First-principles data

Formula	Space group	Method	Polycrystalline shear modulus in the Voigt-Reuss-Hill approximation [GPa]	VRH-averaged elastic modulus E [GPa]	VRH Poisson's ratio	Longitudinal sound speed in the polycrystalline material [km s⁻¹]	Transverse acoustic velocity vT in polycrystalline form [km s⁻¹]	ΘD (elastic) [K]
Bi3AsTe3	P21/m	GGA-PBEsol	17.21	43.63	0.267	2.620	1.477	153.1